We ran DFT-PBEsol on a neutral Sn-on-Bi antisite in In9SnBi2 (P4/mmm) (24-atom cell, from the pure elements) (remark: doubtful) and found that its defect formation energy is 0.0 eV.
When a neutral missing O atom (site 2 of 4) in NiAsO2 (P1, No. 1) (32-atom cell, μ_i = μ_i(pure element)) is calculated with DFT-PBEsol (remark: not the ground state; doubtful), the defect formation energy is 2.1 eV.
We ran PET-OMAD-S (machine-learned potential) on neutral antisite Cu on the Si sublattice in LuCu2Si2 (I4/mmm, No. 139) (25-atom cell, μ_i = μ_i(pure element)) and found that its defect formation energy is 1.1 eV.
We ran DFT-HSE06 on a neutral missing Ti atom in TiMo5Pt2 (P-4m2, No. 115) (32-atom cell, μ_i = μ_i(pure element)) (remark: doubtful: it includes the strain energy of another functional's geometry) and found that its defect formation energy is 3.7 eV.
We ran DFT-HSE06 on a neutral missing S atom in La4Te3S (R-3m, No. 166) (32-atom cell, μ_i = μ_i(pure element)) (remark: doubtful: it includes the strain energy of another functional's geometry) and found that its defect formation energy is 5.0 eV.
When a neutral missing H atom in a sheet of LiH2N (48-atom cell, μ_i = μ_i(pure element)) is calculated with DFT (LDA) (remark: doubtful: it includes the strain energy of another functional's geometry), the defect formation energy is 2.9 eV.
When a neutral interstitial N atom in Mg6Pt5Au (P2/m, No. 10) (24-atom cell, μ_i = μ_i(pure element)) is calculated with DFT-PBEsol, the defect formation energy is 1.5 eV.
We ran DFT-PBEsol on a neutral Mn vacancy (site 1 of 2) in Mn3FeNi12 (Cmmm) (32-atom cell, from the pure elements) and found that its defect formation energy is 2.2 eV.
When neutral antisite Se on the I sublattice in Mo3Se3I (R-3, No. 148) (28-atom cell, μ_i = μ_i(pure element)) is calculated with DFT-HSE06 (remark: doubtful: it includes the strain energy of another functional's geometry), the defect formation energy is 0.2 eV.
When neutral antisite Hg on the Te sublattice (next to 1 Hg and 3 Mg) in HgMgTe2 (R3m, No. 160) (28-atom cell, μ_i = μ_i(pure element)) is calculated with DFT (LDA), the defect formation energy is 2.6 eV.
When a neutral interstitial F atom in SrCoAsO6 (P312, No. 149) (27-atom cell, μ_i = μ_i(pure element)) is calculated with r²SCAN+rVV10, the defect formation energy is -1.6 eV.
When a neutral Al interstitial in InAlP2 (Aem2) (32-atom cell, from the pure elements) is calculated with DFT-r2SCAN, the defect formation energy is 3.9 eV.
When a neutral Cu vacancy in CsSc3Cu2Te6 (C2/m) (36-atom cell, from the pure elements) is calculated with DFT-HSE06 (remark: doubtful: it includes the strain energy of another functional's geometry), the defect formation energy is 0.9 eV.
We ran DFT-r2SCAN on a neutral missing Zr atom in ZrIn3 (I4/mmm, No. 139) (36-site supercell, μ_In at the In-rich limit) and found that its defect formation energy is 0.4 eV.
When a neutral missing La atom (12-fold site) in La3Pt4Ge4 (Immm, No. 71) (33-atom cell, μ_i = μ_i(pure element)) is calculated with DFT-r2SCAN, the defect formation energy is 4.8 eV.
When a neutral interstitial N atom in PdIn2 (I4/mcm, No. 140) (24-site supercell, μ_In at the In-rich limit) is calculated with MS1 (remark: doubtful: it includes the strain energy of another functional's geometry), the defect formation energy is 1.7 eV.
When a neutral missing B atom in Ni7B3 (P6_3mc, No. 186) (40-site supercell, μ_Ni at the Ni-rich limit) is calculated with DFT-r2SCAN, the defect formation energy is 0.5 eV.
We ran DFT-r2SCAN on neutral antisite Sc on the Mg sublattice in MgScPd6 (P4/mmm, No. 123) (32-atom cell, μ_i = μ_i(pure element)) and found that its defect formation energy is -1.7 eV.
When a neutral missing Au atom (site 1 of 4) in Pt2PdAu9 (P4/mmm, No. 123) (24-atom cell, μ_i = μ_i(pure element)) is calculated with DFT-PBEsol, the defect formation energy is 1.1 eV.
We ran rev-vdW-DF2 on a neutral Nb vacancy (site 4 of 5) in Nb12Pd3In (Pmmm) (32-atom cell, from the pure elements) (remark: doubtful: it includes the strain energy of another functional's geometry) and found that its defect formation energy is 2.4 eV.
We ran PET-OMAD-S (machine-learned potential) on a neutral Si vacancy (6-fold site) in Sc3Si5 (P1) (32-atom cell, Si-rich) and found that its defect formation energy is 1.0 eV.
When a neutral missing S atom (site 1 of 5) in Cd4Zn3S5Te2 (R3m, No. 160) (42-atom cell, μ_i = μ_i(pure element)) is calculated with SOGGA (remark: doubtful: it includes the strain energy of another functional's geometry), the defect formation energy is 2.8 eV.
When neutral antisite Hg on the Te sublattice (site 5 of 5) in Cd4HgTe5 (Cm, No. 8) (30-atom cell, μ_i = μ_i(pure element)) is calculated with DFT-r2SCAN, the defect formation energy is 2.5 eV.
When a neutral missing Co atom in Fe7Co (Pmmm, No. 47) (32-site supercell, μ_Co at the Co-rich limit) is calculated with vdW-DF2 (remark: doubtful: it includes the strain energy of another functional's geometry), the defect formation energy is 1.6 eV.